{"formula": "Pt", "sg": "Fm-3m", "case": "(001) surface, 7.8 Å film", "xc": "DFT-LDA", "N(E) within ~0.2 eV of E_F [states/eV per atom]": 1.763}
{"formula": "BeCd₄Se₂Te₃", "sg": "Cm", "case": "(010) face, 6.5 Å film", "xc": "PET-OMAD-S (machine-learned potential)", "surface energy σ [J/m2]": 0.31}
{"formula": "ordered InP₀.₅Sb₀.₅", "sg": "P3m1", "case": "(112̄0) face, 8.7 Å film", "xc": "PET-OMat-S (machine-learned potential)", "surface energy σ [J/m2]": 0.30}
{"formula": "CuGaSTe", "sg": "R3m", "xc": "PET-OMAD-S+D3(BJ) (machine-learned potential)", "formation energy from the elements [eV per atom]": -0.33}